Computed values

MgGeAs2 (Pna2_1) by rev-vdW-DF2 => m_h* (harmonic average over directions) 0.175 m0
CaNi4O8 (R-3m), -0.5% uniaxial strain parallel to [0001] by DFT-PBEsol => net spin moment 0.14 Bohr magnetons per atom
BaAuCdGe2 (I-4m2) by DFT (r2SCAN) => theoretical band gap E_g 0.00 eV
Nb2SiSb3 (P-4m2) by DFT-PBEsol => bulk resistivity × MFP, basal plane 24.79 10⁻¹⁶ Ω m², ρ_0 × λ (∥ c) 39.27 10⁻¹⁶ Ω m², Poisson's ratio ν_H in the Hill approximation 0.292
Ag5InF8 (C2/m) by DFT (r2SCAN) (remark: doubtful) => m_h* (harmonic average over directions) 5.901 m0
La6Sb3Se2S (C2/m), -3% uniaxial strain along [010] by hybrid DFT (HSE06) => volume 30.4 Å^3/atom
Ti2ZnAl3 (P63/mmc) by r2SCAN+D3(BJ)-ATM+SOC => DOS within ~0.4 eV of E_F 0.601 states/eV per atom
cubic perovskite BaSiO3 (Pm-3m) by DFT-PBEsol => Hill shear modulus 136.9 GPa, Young's modulus (Voigt–Reuss–Hill average) 334.6 GPa, elastic tensor component C11 291.5 GPa, elastic tensor component C12 155.2 GPa, elastic tensor component C44 217.8 GPa